Computed values

Formula	Functional	Remark	Result
Al(CH₃CH(CH₂)CH₃)F₂* → Al(CH₃CH(CH₂)CH₃)F* + F* on the Al-terminated RuAl(100) surface	harmonic transition-state theory on rev-vdW-DF2	this method missed its lab check on barriers	log10 of the rate constant of the forward reaction in s⁻¹ at 200 °C 1.8; log10 of the rate constant of the forward reaction in s⁻¹ at 300 °C 3.7; log10 of the rate constant of the forward reaction in s⁻¹ at 400 °C 5.1; log10 k_b (s⁻¹ per site, unit coverages) at 300 °C 10.3; log10 of the reactive sticking coefficient at 300 °C 0.0
RuF₂* + H* → RuF* + HF* on Ru/Si-terminated CsCl-type RuSi(110)	harmonic transition-state theory on rev-vdW-DF2	this method missed its lab check on barriers	log10 of the forward rate constant in s⁻¹ at 200 °C, per site at unit coverages 6.0; log10 of the forward rate constant in s⁻¹ at 300 °C, per site at unit coverages 7.3; log10 of the forward rate constant in s⁻¹ at 400 °C, per site at unit coverages 8.1; log10 k_b (s⁻¹ per site, unit coverages) at 300 °C 6.0
CH₃CH₂CH₂CH(ads) → CH₃CH₂CH₂C(ads) + H(ads) on the Mo(110) surface	harmonic transition-state theory on RPBE//rev-vdW-DF2	-	log10 of the rate constant of the forward reaction in s⁻¹ at 200 °C 12.4; log10 of the rate constant of the forward reaction in s⁻¹ at 300 °C 12.7; log10 of the rate constant of the forward reaction in s⁻¹ at 400 °C 12.9; log10 k_b (s⁻¹ per site, unit coverages) at 300 °C 5.4
decomposition of chemisorbed or physisorbed Ti(NH₃)Cl₂ to surface-bound Ti(NH₃)Cl and Cl on N/Ti-terminated TiN(100)	harmonic transition-state theory on r²SCAN+rVV10//rev-vdW-DF2	the same calculation in rev-vdW-DF2 missed its lab check on barriers	log10 of the rate constant of the forward reaction in s⁻¹ at 200 °C 1.7; log10 of the rate constant of the forward reaction in s⁻¹ at 300 °C 3.7; log10 of the rate constant of the forward reaction in s⁻¹ at 400 °C 5.0